DFT results

Compound & Space group & Case & Method & Remark & Surface energy [J/m2] \\
\hline
triclinic Sc$_4$MgPbRb$_6$S$_{12}$ & P$\bar{1}$ & ($\bar{2}$11) surface plane & DFT-r2SCAN & - & 0.29 \\
CrTc2O2F7 & C2 & (100) surface & r²SCAN+U & may be polar & 1.10 \\